Calculated properties

At the r²SCAN level, LiZrAu2 intermetallic (Fm-3m) (P = 2 GPa) shows a theoretical band gap of 0.00 eV.